bare Cu(100), surface Cu atom (bonded to H and 8 Cu, and to Si of the adsorbate; 0.1 Å above the adsorbate-free surface's top heavy atom; one of 2 alike) beside intact adsorbed SiH4, coverage 0.99 per nm² by r2SCAN ΔSCF on r2SCAN+rVV10 geometries (remark: its lab check passed, but had no case like this; at best metastable, as a reacted form is lower) -> core-level Cu 2p3/2 binding energy (from the Fermi level, calibrated to one measured line) 933.19 eV, core-level Cu 2p3/2 binding-energy shift (relative to the substrate's own line) 0.39 eV, initial-state part of the Cu 2p3/2 shift (relative to the substrate's own line) 0.52 eV, final-state (screening) part of the Cu 2p3/2 shift (relative to the substrate's own line) -0.13 eV